Simulation summary

crystal  space group  system  method  remark  result
3C-silicon carbide  F-43m  Fe interstitial migration, path: the lowest for long-range travel, charge 0  r²SCAN  not checked against measurements  migration barrier at a hydrostatic volumetric strain of -1.5% 2.932 eV; migration barrier at a hydrostatic volumetric strain of +1.5% 2.705 eV; migration energy at -2% biaxial strain in the (001) plane for the most favorable orientation 2.905 eV; migration energy at +2% biaxial strain in the (001) plane for the most favorable orientation 2.512 eV; migration energy at -1% strain under uniaxial stress along [110], most favorable orientation 2.783 eV; migration energy at +1% strain under uniaxial stress along [110], most favorable orientation 2.634 eV
theta-alumina  C2/m  migration of the Cl_O–V_O pair, path: the lowest for long-range travel along one line, charge +3  r²SCAN  not checked against measurements  migration barrier at a hydrostatic volumetric strain of -1.5% 2.385 eV; migration barrier at a hydrostatic volumetric strain of +1.5% 2.346 eV; diffusion barrier at -2% equibiaxial strain in the (001) plane 2.387 eV; diffusion barrier at +2% equibiaxial strain in the (001) plane 2.397 eV; E_m under [100] uniaxial stress at -1% strain 2.207 eV; E_m under [100] uniaxial stress at +1% strain 2.531 eV
Cu  Fm-3m  F migration by the interstitial mechanism, path: the lowest for long-range travel  PBEsol  this method missed its lab check  migration barrier at a hydrostatic volumetric strain of -1.5% 0.202 eV; migration barrier at a hydrostatic volumetric strain of +1.5% 0.201 eV; migration energy at -2% biaxial strain in the (111) plane for the most favorable orientation 0.135 eV; migration energy at +2% biaxial strain in the (111) plane for the most favorable orientation 0.098 eV; migration energy at -1% strain under uniaxial stress along [100], most favorable orientation 0.202 eV; migration energy at +1% strain under uniaxial stress along [100], most favorable orientation 0.202 eV
ferroelectric orthorhombic hafnium oxide  -  Ta interstitial migration, path: the lowest for long-range travel along one line, charge +2  r²SCAN  depends on the cell's size; a rival form or path lies close; the supercell may bias an open shell's anisotropy; not checked against measurements  migration barrier at a hydrostatic volumetric strain of -1.5% 2.447 eV; migration barrier at a hydrostatic volumetric strain of +1.5% 2.263 eV; diffusion barrier at -2% equibiaxial strain in the (001) plane 2.617 eV; E_m under [100] uniaxial stress at -1% strain 2.458 eV; E_m under [100] uniaxial stress at +1% strain 2.269 eV